Calculated properties

We ran rev-vdW-DF2 on r2SCAN+rVV10 geometries on one H2O molecule in non-crystalline Ga2O3 (guest in the most stable position of one cell, its centre 2.24 Å from the nearest atom of the empty glass, nearest guest–host pair H–O at 1.45 Å) (remark: not checked against measurements; a learned potential made the glass; bonds of the glass change; for the intact gas, which may also react with the glass; a lower site may be missing) and found that its E(host + dissolved gas) − E(host) − E(free gas) is -0.13 eV. We ran RPBE//rev-vdW-DF2 on SiBr3CH3 adsorbed on Si-terminated TaSi2(10-12) (remark: the same calculation in rev-vdW-DF2 missed its lab check) and found that its adsorption energy (negative values indicate binding) is 0.27 eV and its formation energy (gas-phase reference states: CH4, SiH4, HBr, H2) is -1.59 eV.